First-principles data

Within DFT-r2SCAN, diffusion of the pair of substitutional Cl and a vacancy on Si sites along the Σ11 (113)[1-10] symmetric tilt grain boundary in fluorite NiSi2 (remark: not checked against measurements) is found to have a ΔEm ([1-10]) of 1.74 eV, a ΔEm ([33-2]) of 2.49 eV, a lowest-direction migration energy relative to bulk of -0.06 eV and a migration barrier in the easiest direction minus the bulk's, plus the segregation energy of -1.09 eV.

Within r2SCAN+rVV10, a surface W atom (bonded to 10 W, and to N of the adsorbate; 0.1 Å above the adsorbate-free surface's top heavy atom; one of 4 alike) beside the adsorbed product of the step Ti(NMe2)3* → Ti(NMe2)2* + NMe2* (earlier: Ti(NMe2)4 dissociates at its bond to NMe2) on clean W(110) surface (adsorbed at an areal density of 0.88/nm²) (remark: the product may have lower forms) is found to have a lower end of the W–W bond-length range of 2.69 Å, a longest W-W bond distance of 3.18 Å and a W–N bond length to the adsorbate of 2.22 Å.

Within ωB97M-V/C-PCM//B3LYP-D4, the aqueous cleavage of the Si-O bond of Si(OH)3-OB(OH)2 (a cluster model of borosilicate glass) by HF with HCl (3 further explicit waters, etchant at 1 mol/L, its parts already together, associative path) (remark: this method missed its lab check) is found to have a relative Gibbs energy of the pre-reactive complex (25 °C, separated reactants as zero) of 18.1 kJ mol⁻¹, a free energy of TS1 (Si–F formation with H transfer) relative to the isolated reactants at 25 °C of 58.3 kJ mol⁻¹, a Gibbs free energy of the first intermediate (adduct) relative to the separated reactants at 25 °C of 26.3 kJ mol⁻¹, a free energy of the hydrogen-transfer transition state TS2 with respect to the isolated reactants at 25 °C of 35.4 kJ mol⁻¹, a Gibbs free energy change from the separated reactants to the second intermediate, an adduct, at 25 °C of 26.0 kJ mol⁻¹ and a ΔG(separated reactants → Si-O cleavage TS3) at 25 °C of 27.1 kJ mol⁻¹.

Within RPBE//rev-vdW-DF2, hydrogen atom adsorbed on Al/Ir-terminated IrAl (110) at a N(CH₃)₂ precoverage of 2.9 per nm² (in-plane cell area 1.02 nm²) (remark: the same calculation in rev-vdW-DF2 missed its lab check on clean surfaces) is found to have a ΔE_form, H₂(g) reference of -0.62 eV and an E_ads − E_ads(clean surface), positive if weaker of -0.10 eV.

A phosphorus atom occupying a carbon lattice site neighboring a vacancy on the silicon sublattice in 4H-silicon carbide (4H polytype, charge -3, C3v symmetry, atom: the defect's P, with 3 Si as neighbours) was studied in DFT-r2SCAN, where its highest single-atom vibrational wavenumber with all other atoms frozen equals 423 cm-1, its Einstein wavenumber along the intermediate principal axis (all other atoms fixed) equals 421 cm-1 and its ν̃_E (softest axis, all other atoms fixed) equals 327 cm-1.

Mg on Sc's site next to interstitial H in cubic Sc2O3 (Ia-3) (charge 0, C1 symmetry, local vibrational mode: the 2nd highest of 3, a bend or wag of H across its bond to O) was studied in RPBE at r2SCAN's lattice, where its ω_harm equals 1184 cm-1.

Within rev-vdW-DF2, Co(PF₃)/CoSi₂(110) with mixed Co/Si termination (remark: this method missed its lab check) is found to have a ΔEf [Co(s), HF(g), PH₃(g), H₂(g) reference] of -3.84 eV.

Within DFT (LDA), a 3-layer stack of α-In2Se3 (fourfold side down) in AbBcA CaAbC BcCaB stacking (anion positions in capital letters, lowest atomic plane first) (remark: not checked against measurements; rough, as the gap is nearly or fully closed) is found to have a VBM relative to the vacuum level above of -6.487 eV and a conduction-band minimum (CBM) measured from the upper-surface vacuum level of -6.567 eV.

Within RPBE+D4, diffusion of the interstitial H along the coincidence interface of NiAl(110) with two sheets of graphene (9:20 surface unit cell match, twist angle 30°, graphene strain 0.8% and -1.2%) (remark: the same calculation in r2SCAN missed its lab check; an idealized interface) is found to have a ΔEm ([001]) of 0.26 eV, a ΔEm ([1-10]) of 0.70 eV, a lowest-direction migration energy relative to bulk of -0.28 eV and a migration barrier in the easiest direction minus the bulk's, plus the segregation energy of -1.33 eV.

C on Al's site next to Zr on Al's site in alpha-Al2O3 (R-3c) (charge -1, spin 1/2, about C1 symmetry, nucleus: Zr with 7 O at 1.91 to 2.82 Å and 1 C at 2.24 Å, part of the defect, 2.24 Å from the atom with the most spin) was studied in r2SCAN on HSE06 geometries (remark: this charge is never the stable one), where its quadrupole interaction constant eQV_zz/h for zirconium-91 equals -63.0 MHz and its Voronoi atomic spin population ρ equals 0.086 electrons.

Within ωB97M-V/C-PCM//B3LYP-D4, the O-O-bond-conserving cleavage of the Si-N bond of Si(NHSiH₃)₂(NH₂)-NHSiH₃ by anionic HO₂⁻ in water (cluster model of silicon nitride) (3 additional explicit water molecules, 1 M etchant, associative mechanism) (remark: this method missed its lab check) is found to have a relative Gibbs energy of the pre-reactive complex (25 °C, separated reactants as zero) of 10.4 kJ mol⁻¹, a ΔG_TS1 relative to the sum of the isolated reactants (Si–O bond making, T = 25 °C) of 41.7 kJ mol⁻¹, a Gibbs free energy of the first intermediate (adduct) relative to the separated reactants at 25 °C of 22.7 kJ mol⁻¹, a free energy of the hydrogen-transfer transition state TS2 with respect to the isolated reactants at 25 °C of 52.5 kJ mol⁻¹, a Gibbs free energy change from the separated reactants to the second intermediate, an adduct, at 25 °C of 52.6 kJ mol⁻¹ and a ΔG(separated reactants → Si-N cleavage TS3) at 25 °C of 57.1 kJ mol⁻¹.

Within RPBE//rev-vdW-DF2, adsorbed SiH₂CH₃ on Si-terminated Mo₃Si(110) carrying 8.9 pre-adsorbed Cl per nm² (in-plane cell area 1.35 nm²) (remark: the same calculation in rev-vdW-DF2 missed its lab check on clean surfaces; the layer rearranges into a higher form than its reference, and a lower one may exist) is found to have a ΔE_form with CH₄, SiH₄ and H₂ gases as the energy reference of 2.11 eV and an E_ads − E_ads(clean surface), positive if weaker of 2.52 eV.

the gas-phase abstraction Ru(EtCp)(dmpd) + F → Ru(cyclo[C(CH2CH2)CHCHCHCH])(dmpd) + HF (dmpd: 2,4-dimethylpentadienyl) was studied in ωB97M-V//ωB97X-D3(BJ) (remark: this method missed its lab check on transition metals' reaction enthalpies), where its 298 K reaction enthalpy equals -90.4 kJ mol⁻¹, its ΔGr at 1 bar and 100 °C equals -94.7 kJ mol⁻¹, its ΔGr at 1 bar and 200 °C equals -96.1 kJ mol⁻¹, its ΔGr at 1 bar and 300 °C equals -97.6 kJ mol⁻¹ and its ΔGr at 1 bar and 400 °C equals -99.1 kJ mol⁻¹.

Within DFT-r2SCAN, a gallium vacancy near the interface of Al₂O₃ with the As-terminated (001) surface of In₀.₅Ga₀.₅As (8.4 Å deep in In₀.₅Ga₀.₅As at the lower interface 2, As-terminated In₀.₅Ga₀.₅As(001)/Al₂O₃, 4 As neighbours) (remark: one site in one model; a metastable level in HSE06; the same calculation in HSE06 missed its lab check) is found to have an E(-1/-2) − EV, with EV of In₀.₅Ga₀.₅As of 0.02 eV.

gaseous HfCl3(hmds) (name: (bis(trimethylsilyl)amido)trichlorohafnium) was studied in ωB97M-V//ωB97X-D3(BJ), where its N 2p AO contribution to the ionized MO (vertical ionization) equals 54 %, its C 2p AO contribution to the ionized MO (vertical ionization) equals 26 %, its Cl 3p AO contribution to the ionized MO (vertical ionization) equals 5 %, its Hf 5d AO contribution to the ionized MO (vertical ionization) equals 5 % and its root-mean-square radius of the orbital emptied on vertical ionisation equals 2.2 Å.

Within DFT-HSE06, a rhodium atom occupying an aluminum lattice site in YAl₃N₄ (Cm, no. 8) (alloy with ordered site occupancy, 2a crystallographic site with 4 adjacent nitrogen atoms, 1.95 Å away on average) is found to have a zero-phonon energy for hole capture at a centre of charge -1 of 2.14 eV, a reorganization energy for hole capture by the q = -1 defect of 0.73 eV, a mean phonon energy of the q → q + 1 hole-capture transition with q = -1 of 64 meV, a Huang–Rhys factor (lower bound) for hole capture in the -1 charge state of 11.5, a classical hole capture barrier (q = -1) of 0.68 eV and a PL peak position for radiative hole capture by the -1 charge state of 1.41 eV.

A lanthanum atom occupying a niobium lattice site in zeta-niobium(V) oxide was studied in DFT-HSE06 (remark: a charge may not be stable), where its E_ZPL (electron capture, initial charge +1) equals 2.63 eV, its reorganization energy for electron capture by the q = +1 defect equals 1.36 eV, its average phonon energy for electron capture in charge state +1 equals 85 meV, its lower-bound Huang-Rhys factor for capture of an electron by the defect with charge +1 equals 16.0, its classical electron capture barrier for charge state +1 equals 0.29 eV and its luminescence band maximum for radiative capture of an electron by the defect with charge +1 equals 1.27 eV.

Within PBEsol ΔSCF on r2SCAN+rVV10 geometries, a C atom (in C5H5; bonded to H and 2 C; C-C 1.36 to 1.45 Å; one of 2 alike) of the adsorbed product of the step MgCp2 → Mg(C5H5)* + C5H5* on bare Ge(100), with buckled dimers (p(2×2)) (coverage 0.78 per nm²) (remark: its lab check passed, but had no case like this; the product may have lower forms) is found to have a C 1s core-level binding energy (CLBE, from the surface's pre-adsorption vacuum level, aligned to one measured peak) of 288.86 eV.

trimethylindium on a clean ruthenium (10-10) surface (coverage 1.09 per nm², reacted: split into InCH3 (on Ru) and 2 × CH3 (on Ru), 2 In-C bonds opened) was studied in r2SCAN+rVV10 in VASP (remark: this method missed its lab check), where its energy change on reactive adsorption of the gas-phase molecule (negative if exothermic) equals -4.75 eV.

Within DFT-r2SCAN, an O atom (bonded to 2 Ga and 1 Zn; 3.22 Å from the defect) at interstitial H (charge +1; as a hydroxyl; nearest metals Ga at 2.6 Å, In at 2.7 Å, In at 2.7 Å, Zn at 3.2 Å and Ga at 3.2 Å) in amorphous In-Ga-Zn-O (In:Ga:Zn = 2:3:1) (remark: not checked against measurements; a learned potential made the glass; includes a lasting rearrangement of the glass; without the cell's charged background, about 0.2 eV higher per unit of positive charge; with the core hole its sign may differ) is found to have an initial-state O 1s binding energy relative to the average for oxygen in the defect-free film of 0.65 eV and an O 1s BE shift (initial state only, same atom, defective minus pristine) of 0.07 eV.

Within optB88-vdW on rev-vdW-DF2 geometries, an ordered monolayer of the sulfonic acid C10H5F17O3S (R-SO3H → RSO3* + H*, R = 1H,1H,2H,2H-perfluorodecyl, H* on a surface anion) on bare hexagonal La2O3(0001) (2.49 molecules per nm², 1 per cell) (remark: not checked against measurements; includes a rearrangement of the surface) is found to have a ΔE_rxn per molecule (vs uncoated surface + gas, negative if favourable) of -3.79 eV.

An O atom (neighbours In at 2.02 Å (which has 5 O), In at 2.08 Å (5 O), In at 2.12 Å (6 O)) in amorphous In-Ga-Zn oxide (In:Ga:Zn = 10:1:1) (defect-free, quenched sample 7, 1 eV broadening, energy scale calibrated to ZnO's measured peak) was studied in LAK with a full core hole on r2SCAN geometries (remark: not checked against measurements; a learned potential made the glass), where its cross section at the 1st of 2 maxima in the O K-edge NEXAFS spectrum equals 0.78 Mb and its O K-edge XANES peak height (absolute cross section, 2nd of 2 peaks) equals 0.89 Mb.

Vacancy-mediated chromium diffusion in hafnium nitride (Fm-3m, no. 225) (on the Hf sublattice, in a pair with one Hf vacancy) was studied in optB86b-vdW on r2SCAN geometries (remark: not checked against measurements), where its impurity–vacancy binding energy (positive if attractive) equals 0.28 eV.

Within HISS, near-interfacial V_O defect containing 2 added H atoms, m-HfO₂(001) on a-SiO₂ (m-HfO₂ side of interface 1, defect-interface separation 5.9 Å) (remark: one site in one model; an unsure charge correction; its depth differs with its charge; the same calculation in HSE06 missed its lab check) is found to have a (-2/-4) charge transition level above the VBM of monoclinic HfO₂ of 6.35 eV.

F on O's site next to Li on Ga's site in β-Ga2O3 (C2/m) (charge 0, spin 1/2, on the Ga site with 4 O at a mean 1.84 Å and the O site with 3 Ga at a mean 1.91 Å, about C1 symmetry, nucleus: O with 2 Ga at 1.89 to 2.02 Å and 1 Li at 1.95 Å, with the most spin) was studied in PBEsol on HSE06 geometries, where its isotropic ¹⁷O hyperfine constant A_iso equals -29.1 MHz, its ¹⁷O dipolar hyperfine coupling T (A∥ = a_iso + 2T) equals -90.5 MHz, its ¹⁷O nuclear quadrupole coupling e²Qq/h equals -7.20 MHz and its Voronoi atomic spin population ρ equals 0.600 electrons.

adsorbed HBr on fluorinated bixbyite-phase Y₂O₃(111) with an F density of 9.3 nm⁻² (coverage 0.52 per nm², reacted: split into Br (on Y) and H (on O), 1 Br-H bond opened) was studied in ωB97M-V//r2SCAN+rVV10 (remark: not checked against measurements; one of several forms of this termination; other products may be lower), where its energy change on reactive adsorption of the gas-phase molecule (negative if exothermic) equals -1.81 eV.

Within DFT-r2SCAN, an O atom (bonded to 3 Ga; 3.73 Å from the defect) at an O vacancy (charge +2; the missing O was bonded to 3 Ga; nearest metals Ga at 2.0 Å, Ga at 2.0 Å, Ga at 2.3 Å, Ga at 2.8 Å and Ga at 3.0 Å) in amorphous ternary oxide containing indium and gallium in a mole ratio of 1 to 5 (remark: such values missed their lab check; a learned potential made the glass) is found to have a nuclear quadrupole coupling constant C_Q of ¹⁷O of 3.76 MHz and a ηQ of 0.68.

an extra O atom in amorphous Cu50Ta50 (mean over cells, without zero-point energy) was studied in DFT-r2SCAN (remark: not checked against measurements; the glass itself settled at a site, which makes this unsure; a most stable site has a host atom moved to another place, and a lower one may have been missed; for H in metallic glasses such barriers are mostly above the measured ones; a learned potential made the glass), where its Ea,diff equals 1.91 eV.

*CH₃CCH₂ → *CH₂CCH₂ + *H on NiAl(100) (Al-terminated) was studied in RPBE//rev-vdW-DF2, where its activation energy from the adsorbed reactant equals 1.04 eV.

The band of the symmetric C-H stretch of CH3 bonded to Si (3 modes per cell) at the reacting site after the step O-H* + SiMe3(NMe2) → O-SiMe3* + HNMe2 on hydroxylated monoclinic ZrO2(001), with 7.5 bridging OH per nm² (1.1 nm² cell) was studied in rev-vdW-DF2 (remark: such values missed their lab check in r2SCAN+rVV10; the product may have lower forms), where its mean harmonic wavenumber weighted by IR intensity equals 2928 cm-1.

The band of the rock of NH2 bonded to N and Ru (mixed with the twist of NH2 bonded to N and Ru; one mode per cell) at the reacting site after the step O-Ru(EtCp)* + N2H4 → O-Ru(NHNH2)* + EtCpH (earlier: Ru(EtCp)(dmpd) binds at O-H and loses dmpd as Hdmpd; dmpd = 2,4-dimethylpentadienyl) on α-cristobalite SiO₂(101) slab bearing 4.9 single silanols (≡Si-OH) per square nanometer of surface (in-plane cell area of 1.6 nm²) was studied in rev-vdW-DF2 (remark: such values missed their lab check in r2SCAN+rVV10; the product may have lower forms; less sure, as it couples to atoms that were held), where its harmonic vibrational wavenumber ν̃ equals 640 cm-1.

the reaction [CH3][N]1[SiH]2[N]([CH3])[C]12[CH3]* → cyclo[C(CH3)(NCH3)N(CH3)SiH]* on Ni(111) was studied in harmonic transition-state theory on RPBE//rev-vdW-DF2 (remark: it probably has a faster way to split; only an estimate, as no saddle converged), where its 200 °C forward rate constant, log10(k/s⁻¹) equals -8.7, its 300 °C forward rate constant, log10(k/s⁻¹) equals -5.5, its 400 °C forward rate constant, log10(k/s⁻¹) equals -3.3, its lg(k_rev/s⁻¹) at 300 °C equals 12.0 and its log10 of the reactive sticking probability at 300 °C equals -2.4.